Simulation summary

Compound	Symmetry	Method	Result
Na$_{11}$TlRh$_6$F$_{36}$	P3, No. 143	DFT-r2SCAN	calculated density 4.11 g/cm³; energy above the convex hull of competing phases 39 meV per atom; cohesive energy 3.76 eV/atom
CsMgTeBr	P$\bar{4}$2m, No. 111	r2SCAN+rVV10	calculated density 4.00 g/cm³; energy above the convex hull of competing phases 50 meV per atom; cohesive energy 3.14 eV/atom
HfMo$_2$O$_8$	P6$_3$/m, No. 176	DFT-r2SCAN	calculated density 3.70 g/cm³; energy above the convex hull of competing phases 30 meV per atom; cohesive energy 6.19 eV/atom
Mn$_2$Rh$_2$Sb	P$\bar{3}$m1, No. 164	DFT-r2SCAN	calculated density 8.37 g/cm³; energy above the convex hull of competing phases 162 meV per atom; cohesive energy 4.31 eV/atom; DOS at E$_F$ 0.44 per eV per atom